First-principles data

At the PW6B95-D3(BJ)//ωB97X-D3(BJ) level, the product complex (PC) for Mo(OH)F$_5$ + H$_2$O → Mo(OH)$_2$F$_4$ + HF (protolysis, gas phase) (S = 0) (remark: not checked against measurements) shows a 298 K enthalpy referenced to the isolated reactants of -26.9 kJ mol⁻¹.